First-principles data

Within r2SCAN with HSE06 band edges, a Pr-on-Cs substitution (Pr_Cs) in CsOH·2H2O (space group #29) (site 4a at 0.08 0.06 0) (remark: further charges may be stable; 4f levels left out) is found to have a transition level above valence band (+2/0) of 5.43 eV and a transition level below conduction band (+2/0) of 1.00 eV. Within r2SCAN+rVV10, the monoclinic Cl3CsSn(011) surface (Cl termination above Cl and 2 Cs) is found to have an outer atoms move out from slab middle (Cl) of 0.13 Å.